[Bi(C2H3N3)(OH)(H2O)4]²⁺ in aqueous solution, pentagonal pyramidal, singlet, ligand bound by 1 ring N, protonated at ring N; ligand, in any protonation state: 1,2,4-triazole / ωB97M-V/SMD//B3LYP-D4 with no outer waters / Wiberg index of the bond between bismuth and the ligand's endocyclic nitrogen 0.32 / Bi–hydroxido Wiberg BO 0.74 / smallest Bi–O(water) Wiberg bond index (WBI) 0.19 / greatest Bi–O_w Wiberg index among the water ligands 0.27
amorphous In-Ga-Zn-O (In:Ga:Zn = 1:1:2), In atom (bonded to 6 O; 3.64 Å from the defect) at an O vacancy holding one H (charge -1; as H on metal; the missing O was bonded to 2 In and 2 Zn; nearest metals In at 1.7 Å, Zn at 1.9 Å, Zn at 2.0 Å, Zn at 2.6 Å and Zn at 3.3 Å) / HSE06 on r2SCAN geometries (remark: such values missed their lab check, which had only other elements; a learned potential made the glass; it may ionize in a larger cell; metals trap two of the electrons, and in HSE06 such forms are almost never as stable as charge +1; includes a lasting rearrangement of the glass) / indium-115 quadrupolar coupling C_Q 147 MHz
ScCp2 adsorbed on Al/Sc-terminated Al3Sc(111) / RPBE//rev-vdW-DF2 (remark: the same calculation in rev-vdW-DF2 missed its lab check) / formation energy with Sc(s), CH4(g) and H2(g) as reference states 10.76 eV
pair of neutral Sr and Hg atoms in vacuum, lowest-energy state found, zero impact parameter, as a function of c.m. collision energy / scalar-relativistic Hartree-Fock (remark: not checked against measurements) / classical turning point at 1 eV 2.898 angstrom / classical turning point at 3 eV 2.386 angstrom / classical turning point at 10 eV 1.933 angstrom / classical turning point at 30 eV 1.570 angstrom / classical turning point at 100 eV 1.234 angstrom / classical turning point at 300 eV 0.974 angstrom
amorphous HfO2 with 6.7 OH per nm², reaction HfCl4 → HfCl3* + Cl* at a full inhibitor layer of methanesulfonic acid (bound by MeSO3H + OH* → CH3SO3* + H2O; 4.2 per nm²), less one molecule per cell,, 1.19 nm² cell / HSE06-D3(BJ)//r2SCAN+rVV10 (remark: not checked against measurements; one patch of a glass that a learned potential made; other bonds change too; the reference layer relaxed to a lower form) / reaction energy to the adsorbed products, relative to the separated reactants -0.71 eV
anatase-type TiO2 with Ti-site co-doping by 1 La and 1 P per 8 formula units, lowest-energy configuration in the search, zero-stress geometry, symmetry P1, a ≤ b along the parent anatase axes, single-domain crystal at constant strain, 0 K / r2SCAN+rVV10 with PBEsol's Born charges and ε∞ (remark: this method missed its lab check; the anatase cell is probably only metastable; the anatase cell is partly reconstructed) / directionally averaged static relative permittivity ε_r 28.0 / static dielectric tensor component ε_aa 37.7 / static dielectric constant along b 28.4 / static k value in the c direction 18.0
CH3C/RhAl(110), Al/Rh-terminated surface, cell cross-section 1.01 nm^2 / RPBE//rev-vdW-DF2 (remark: not checked against measurements; at best metastable in rev-vdW-DF2; a forced packing, past saturation) / mean formation energy per adsorbate at 11.9 per nm², against CH4(g) and H2(g) 4.32 eV
3C-CSi (#216), nearest-neighbor V_C–H_i pair, 3C polytype, charge 0, spin 1/2, about C2v symmetry, nucleus: Si with 1 H at 1.63 Å and 3 C at 1.87 to 1.89 Å, with the most spin, mean of 2 alike / DFT-HSE06 (remark: the isotropic part lacks core polarization) / ²⁹Si HFC A_xx (principal value of smallest magnitude) -240 MHz / middle principal silicon-29 HFC value by magnitude -242 MHz / ²⁹Si principal hyperfine coupling constant of largest magnitude -348 MHz
the reaction MoF4* → MoF3* + F* on Si-terminated Mo3Si(110) / rev-vdW-DF2 (remark: this method missed its lab check; a bond is so stretched that an adsorbate may be little more than its pieces) / energy barrier for the surface reaction from the adsorbed initial state 0.13 eV
Cu (#225), substitutional-interstitial Cl-N pair (Cl on the Cu site), 108-site supercell, pair distance 3.25 Å, no shared host neighbors, N coordinated to 6 Cu / PBEsol on rescaled r2SCAN geometries (remark: not checked against measurements) / binding energy of the complex (positive if association is favoured) 0.273 eV
N_O in low-density a-InGaZnO4 (4.75 g/cm³), where the host O had bonds of 1.83 Å to Ga, 2.00 Å to Zn and 2.06 Å to In / HISS (remark: a learned potential made the glass; not checked against measurements, and a related check on crystals missed; one site in one model) / (+/-) thermodynamic transition level below the conduction band edge 1.28 eV / (+/-) thermodynamic transition level above the valence band edge 2.27 eV
Pca2₁ HfO2 with 3.12% Sr on cation sites, compensated by vacancies on 1.56% of O sites, epitaxially strained to the (111) plane of the polar phase at -3% biaxial strain, in its own lowest-energy orientation, single Hf31SrO63 SQS / r2SCAN+rVV10 / mean net Bader charge of Sr 1.58 e / mean net Bader charge of Hf 2.72 e / mean net Bader charge of O -1.36 e
amorphous In-Ga-Zn oxide (In:Ga:Zn = 1:3:2), Ga atom (bonded to 4 O at 1.79 to 1.86 Å) (the lower in coupling of 2 such), defect-free, quenched sample 1 / LAK on r2SCAN geometries (remark: such values missed their lab check; a learned potential made the glass) / ⁷¹Ga C_Q -17.9 MHz
one Zr atom on a free-standing pristine PtS2 monolayer with the octahedral 1T structure / RPBE on r2SCAN+rVV10 geometries (remark: not checked against measurements) / through-plane migration barrier across the sheet from the deepest site 2.79 eV
pristine Pt(111), reaction MoCl5 → MoCl4* + Cl* at a full inhibitor layer of acetic acid (bound by AcOH → C2H3O2* + ½ H2; 7.2 per nm²), less one molecule per cell,, simulation cell cross-section 1.67 nm² / optB88-vdW//r2SCAN+rVV10 (remark: not checked against measurements; the adsorbed precursor is ionized, so this holds only at about one per cell; the inhibitors move aside, over an unknown barrier) / activation barrier from the adsorbed state 1.68 eV
Si(100)-(2×1) passivated with one H per dimer atom (two per dimer), etch step F2(g) → 2 F (together on a further Si), with the surface's Si-Si and Si-H parted (the first reaction of F2 near the Si-Si dimer bond of (*Si)2(*SiH)SiF), 1.18 nm^2 surface supercell / transition-state theory on HSE06-D3(BJ)//r2SCAN+rVV10 (remark: r2SCAN+rVV10 missed its lab check on barriers; another bond may react more easily; the saddle may be that of another motion) / log10 of the reaction rate per free site (s⁻¹) from the gas at 1 Torr and 25 °C 3.2 / log10 of the reaction rate per free site (s⁻¹) from the gas at 1 Torr and 250 °C 3.4 / log10 of the reaction rate per free site (s⁻¹) from the gas at 1 Torr and 600 °C 3.7
regular silicon-silicon bond near the interface of SiO2 with (001) silicon (structural model 3), 1.6 Å into the Si from interface 1, total charge 0, reaction: Si-Si + H2O → Si-OH + H-Si / HSE06 + transition-state theory with a kT/h prefactor (remark: one path at one site in one model; may include a change elsewhere in the stack; not checked against measurements) / decadic logarithm of the forward rate constant in 1/s, corrected for zero-point energy, at 125 °C -22.5 / decadic logarithm of the forward rate constant in 1/s, corrected for zero-point energy, at 400 °C -7.8 / log10 k_r (s⁻¹, ZPE-corrected, T = 125 °C) -27.5 / log10 k_r (s⁻¹, ZPE-corrected, T = 400 °C) -10.8
gaseous GaH(NMe2)⁻, singlet, anion of: (dimethylamido)hydridogallium / ωB97X-D3(BJ) / Ga–H distance (center to ligand) 1.718 angstrom / Ga–N separation 1.944 angstrom / θ_H-Ga-N 94 degrees
the reaction AlBr2Cl* → AlBrCl* + Br* on Al-terminated Al3Ta(110) / harmonic transition-state theory on optB88-vdW//rev-vdW-DF2 (remark: the same calculation in rev-vdW-DF2 missed its lab check on barriers) / log₁₀ of the forward rate constant k_f (s⁻¹) at 200 °C 8.3 / log₁₀ of the forward rate constant k_f (s⁻¹) at 300 °C 9.1 / log₁₀ of the forward rate constant k_f (s⁻¹) at 400 °C 9.7 / log10 of the reverse rate coefficient in s⁻¹ per surface site at 300 °C, for unit coverages of the reacting species 11.7 / log₁₀ of the surface reaction probability per collision from the gas phase at 300 °C 0.0
spinel CuRh2S4 (#227), after r2SCAN structural relaxation / PBEsol + Boltzmann transport with a constant mean free path (remark: the same calculation in r2SCAN missed its lab check; the mean Hall coefficient's sign depends on the scattering that is assumed) / ordinary Hall coefficient R_0 in the weak-field limit at 295 K (negative for electron-like carriers) 1.33 ×10⁻¹⁰ m³/C
HfSiO4 in the amorphous state, one Ar atom, most stable site in a single supercell, center 3.01 Å from the nearest unperturbed host atom, shortest guest–host distance d(Ar–O) = 3.07 Å / PBE0-D3(BJ) on r2SCAN+rVV10 geometries (remark: not checked against measurements; a learned potential made the glass) / E(host + dissolved gas) − E(host) − E(free gas) -0.19 eV
planar-constrained hexagonal h-Zn0.67Mg0.33O with 8.33% of the cations replaced by Be, zero pressure, one Zn28Mg16Be4O48 SQS / r2SCAN+rVV10 / volume per cation 21.57 Å³ / lattice parameter ratio c/a 1.302
the reaction CH3CHO* → CH3CO* + H* on Ru(10-15) / optB88-vdW//rev-vdW-DF2 (remark: not checked against measurements) / ΔE_rxn (species adsorbed separately) -0.30 eV
gaseous HfCl2(OH)⁻, singlet, anion of: dichloro(hydroxo)hafnium / ωB97X-D3(BJ) / Hf–Cl distance (center to ligand) 2.406 angstrom / Hf–O separation 1.960 angstrom / bond angle ∠(Cl–Hf–Cl) 129 degrees / θ_Cl-Hf-O 115 degrees